Computed values

Formula; Symmetry; System; Method; Formation energy E_f [eV]
Fe₄Co₃NiB₄; Amm2; neutral iron vacancy (site 2 of 3), 36-atom cell, μ_i = μ_i(pure element); r²SCAN; 2.1